Calculated properties

| Compound | Space group | Case | Theory | Remark | Result |
|---|---|---|---|---|---|
| Ba3SeS2 | Immm | conduction electrons | r2SCAN+SOC | - | thermopower S with 1e+18 carriers/cm³ at 900 K -643 μV K⁻¹; thermopower S with 1e+19 carriers/cm³ at 900 K -445 μV K⁻¹; thermopower S with 1e+20 carriers/cm³ at 900 K -252 μV K⁻¹; thermopower S with 1e+21 carriers/cm³ at 900 K -92 μV K⁻¹ |
| InSbSe2 | R-3m | electrons | r2SCAN+SOC | The undoped crystal's own electrons and holes change the coefficient by 10 μV/K or more up to 10²⁰ per cm³ at 300 K, up to 10²⁰ at 600 K and up to 10²⁰ at 900 K, and the second set's often at heavier doping and lower temperature too. Those values, of which some even have their sign reversed, hang on the overlap, and on giving electrons and holes the same relaxation time. r2SCAN can close a real gap. HSE06 gives these bands no gap | thermopower S with 1e+18 carriers/cm³ at 900 K 31 μV K⁻¹; thermopower S with 1e+19 carriers/cm³ at 900 K 26 μV K⁻¹; thermopower S with 1e+20 carriers/cm³ at 900 K -21 μV K⁻¹; thermopower S with 1e+21 carriers/cm³ at 900 K -94 μV K⁻¹ |
| ordered Sr0.75Ca0.25TiO3 | C2 | conduction electrons | HSE06+SOC | - | thermopower S with 1e+18 carriers/cm³ at 900 K -760 μV K⁻¹; thermopower S with 1e+19 carriers/cm³ at 900 K -562 μV K⁻¹; thermopower S with 1e+20 carriers/cm³ at 900 K -365 μV K⁻¹; thermopower S with 1e+21 carriers/cm³ at 900 K -175 μV K⁻¹ |
| ScBr3 | R-3 | conduction electrons | HSE06+SOC | - | thermopower S with 1e+18 carriers/cm³ at 900 K -833 μV K⁻¹; thermopower S with 1e+19 carriers/cm³ at 900 K -634 μV K⁻¹; thermopower S with 1e+20 carriers/cm³ at 900 K -436 μV K⁻¹; thermopower S with 1e+21 carriers/cm³ at 900 K -235 μV K⁻¹ |
| Li2SiF6 | P321 | electrons | r2SCAN+SOC | - | thermopower S with 1e+18 carriers/cm³ at 900 K -586 μV K⁻¹; thermopower S with 1e+19 carriers/cm³ at 900 K -389 μV K⁻¹; thermopower S with 1e+20 carriers/cm³ at 900 K -200 μV K⁻¹ |
| Ba5In4Te4S7 | Imm2 | conduction electrons | r2SCAN+SOC | - | thermopower S with 1e+18 carriers/cm³ at 900 K -516 μV K⁻¹; thermopower S with 1e+19 carriers/cm³ at 900 K -323 μV K⁻¹; thermopower S with 1e+20 carriers/cm³ at 900 K -168 μV K⁻¹ |
| BiV3O9 | C2221 | conduction electrons | HSE06+SOC | The electrons are so heavy that they may hop rather than move in bands, which the calculation assumes | thermopower S with 1e+18 carriers/cm³ at 900 K -794 μV K⁻¹; thermopower S with 1e+19 carriers/cm³ at 900 K -595 μV K⁻¹; thermopower S with 1e+20 carriers/cm³ at 900 K -396 μV K⁻¹; thermopower S with 1e+21 carriers/cm³ at 900 K -195 μV K⁻¹ |
| Li8N2Te | I41md | conduction electrons | r2SCAN+SOC | - | thermopower S with 1e+18 carriers/cm³ at 900 K -728 μV K⁻¹; thermopower S with 1e+19 carriers/cm³ at 900 K -530 μV K⁻¹; thermopower S with 1e+20 carriers/cm³ at 900 K -333 μV K⁻¹; thermopower S with 1e+21 carriers/cm³ at 900 K -145 μV K⁻¹ |
| C6H15NO8 | P21 | holes | HSE06+SOC | The holes are so heavy that they may hop rather than move in bands, which the calculation assumes | thermopower S with 1e+18 carriers/cm³ at 900 K 791 μV K⁻¹; thermopower S with 1e+19 carriers/cm³ at 900 K 593 μV K⁻¹; thermopower S with 1e+20 carriers/cm³ at 900 K 394 μV K⁻¹; thermopower S with 1e+21 carriers/cm³ at 900 K 190 μV K⁻¹ |
| α-AlPO4 | - | p-type carriers | r2SCAN+SOC | The holes are so heavy that they may hop rather than move in bands, which the calculation assumes | thermopower S with 1e+18 carriers/cm³ at 900 K 877 μV K⁻¹; thermopower S with 1e+19 carriers/cm³ at 900 K 679 μV K⁻¹; thermopower S with 1e+20 carriers/cm³ at 900 K 480 μV K⁻¹; thermopower S with 1e+21 carriers/cm³ at 900 K 283 μV K⁻¹ |
| costibite CoSbS | Pmn21 | holes | r2SCAN+SOC | The undoped crystal's own electrons and holes change the coefficient by 10 μV/K or more up to 10²⁰ per cm³ at 300 K, up to 10²⁰ at 600 K and up to 10²⁰ at 900 K, and the second set's often at heavier doping and lower temperature too. Those values, of which some even have their sign reversed, hang on the overlap, and on giving electrons and holes the same relaxation time. r2SCAN can close a real gap. HSE06 gives these bands a gap of 0.58 eV | thermopower S with 1e+18 carriers/cm³ at 900 K -8 μV K⁻¹; thermopower S with 1e+19 carriers/cm³ at 900 K -4 μV K⁻¹; thermopower S with 1e+20 carriers/cm³ at 900 K 28 μV K⁻¹; thermopower S with 1e+21 carriers/cm³ at 900 K 78 μV K⁻¹ |
| Ag2HgSiSe3S | Cm | holes | HSE06+SOC | - | thermopower S with 1e+18 carriers/cm³ at 900 K 700 μV K⁻¹; thermopower S with 1e+19 carriers/cm³ at 900 K 507 μV K⁻¹; thermopower S with 1e+20 carriers/cm³ at 900 K 314 μV K⁻¹; thermopower S with 1e+21 carriers/cm³ at 900 K 145 μV K⁻¹ |
| Ag2SnTe2Se | Cmc21 | p-type carriers | r2SCAN+SOC | The undoped crystal's own electrons and holes change the coefficient by 10 μV/K or more up to 10¹⁹ per cm³ at 300 K, up to 10²⁰ at 600 K and up to 10²⁰ at 900 K, and the second set's often at heavier doping and lower temperature too. Those values, of which some even have their sign reversed, hang on the gap, and on giving electrons and holes the same relaxation time. r2SCAN usually makes a gap too narrow. HSE06 gives these bands a gap of 0.37 eV | thermopower S with 1e+18 carriers/cm³ at 900 K -76 μV K⁻¹; thermopower S with 1e+19 carriers/cm³ at 900 K -46 μV K⁻¹; thermopower S with 1e+20 carriers/cm³ at 900 K 179 μV K⁻¹; thermopower S with 1e+21 carriers/cm³ at 900 K 111 μV K⁻¹ |
| CdSiP2 | I-42d | electrons | HSE06+SOC | - | thermopower S with 1e+18 carriers/cm³ at 900 K -545 μV K⁻¹; thermopower S with 1e+19 carriers/cm³ at 900 K -352 μV K⁻¹; thermopower S with 1e+20 carriers/cm³ at 900 K -192 μV K⁻¹; thermopower S with 1e+21 carriers/cm³ at 900 K -93 μV K⁻¹ |
| vacancy-ordered double perovskite Cs2TeBr6 | - | p-type carriers | HSE06+SOC | - | thermopower S with 1e+18 carriers/cm³ at 900 K 752 μV K⁻¹; thermopower S with 1e+19 carriers/cm³ at 900 K 554 μV K⁻¹; thermopower S with 1e+20 carriers/cm³ at 900 K 355 μV K⁻¹; thermopower S with 1e+21 carriers/cm³ at 900 K 149 μV K⁻¹ |
| BaGeB2S6 | P1 | p-type carriers | r2SCAN+SOC | - | thermopower S with 1e+18 carriers/cm³ at 900 K 799 μV K⁻¹; thermopower S with 1e+19 carriers/cm³ at 900 K 600 μV K⁻¹; thermopower S with 1e+20 carriers/cm³ at 900 K 402 μV K⁻¹; thermopower S with 1e+21 carriers/cm³ at 900 K 202 μV K⁻¹ |